Simulation summary

Formula  Space group  Theory  Mean atomic volume [Å³ per atom]
MoS₄W  #160  MACE-MPA-0+D3(BJ) (machine-learned potential)  18